First-principles data

Within r²SCAN, beta-MoB2 (R-3m) is found to have a ħω_p,a of 5.6 eV and an ωp (E ∥ c) of 7.5 eV.
Within r²SCAN, the 3d core orbital of arsenic in CoAs (Pnma) (reference: arsenic, in space group 166) is found to have a Fermi-level-referenced binding energy (BE) of 41.15 eV, a core-level shift (CLS) of -0.55 eV, an initial-state shift of -0.33 eV and a screening contribution to the core-level shift of -0.22 eV.
ordered InAs0.25P0.75 (Amm2) was studied in r2SCAN+rVV10 and r2SCAN, where its position of the strongest Raman peak equals 297 cm-1, its percentage of the total Raman spectral area in the strongest line equals 14, its Raman efficiency dS/dΩ of the most intense line equals 360 ×10⁻⁹ per cm per sr, its Raman scattering efficiency dS/dΩ summed over all modes equals 2700 ×10⁻⁹ per cm per sr and its ⟨ε∞⟩ equals 10.26.
NaInSe2 (R-3m) was studied in r²SCAN, where its average frequency weighted by the Na partial VDOS equals 139 cm-1, its average frequency weighted by the In partial VDOS equals 108 cm-1 and its average frequency weighted by the Se partial VDOS equals 129 cm-1.